Calculated properties

At the r²SCAN level, TaNbMn2Ni4 (space group P4/mmm) (-0.5% uniaxial strain along [001]) shows a mean transverse strain of 0.196 %.
According to r²SCAN, Mn2IrRh2PtAl2 (space group I-4, tetragonal) has a formation energy of -0.86 eV per atom.
At the r²SCAN level, the zirconium titanium tantalum nitride ZrTiTa2N4 (space group Pmm2, orthorhombic) (-2% biaxial strain in the (001) plane) shows a density of states within about 0.2 eV of the Fermi level of 0.339 states/eV per atom, an energy relative to the unstrained cell of 18.83 meV/atom and a mean in-plane stress, positive in tension of -14.44 GPa.
According to rigid-ion Morse (force field), rutile SnO2 (space group P42/mnm) (+1.5% shear strain between [110] and [001]) has an energy relative to the unstrained cell of 1.054 meV/atom and a shear stress of 1.882 GPa.